DFT results

Compound  System  Functional  Remark  Carbon 1s ionisation energy referred to the adsorbate-free surface's vacuum level after calibration against a single measured line [eV]
α-cristobalite SiO2(101) with 4.9 Q³ silanols/nm²  C atom (in a molecule with no bond to the surface; bonded to 3 H and N; one of 6 alike) of intact adsorbed SiH(NMe2)3, coverage 0.61 per nm²  r2SCAN ΔSCF on r2SCAN+rVV10 geometries  its lab check passed, but had no case like this  290.85